First-principles data

monoclinic ordered TiSi0.75Ge0.25 in P2/m, +0.5% biaxial strain in the (001) plane by PBE => lattice constant a 4.396 angstrom, lattice constant b 3.671 angstrom, cell parameter along the c axis 7.559 angstrom, mass density 4.760 g/cm3, mean distance to the closest neighbouring atom 2.620 angstrom, smallest first-neighbour distance of germanium 2.673 angstrom
2H-germanium carbide by HSE06+D3(BJ)-ATM => theoretical energy gap 3.21 eV
trigonal intermetallic AgAu6In5 in P3m1 by LDA => DOS within ~0.4 eV of EF 0.336 states/eV per atom
orthorhombic Zr2CSi in Pmmn, at 4.5 GPa by LAK => DOS within ~0.2 eV of EF 0.205 states/eV per atom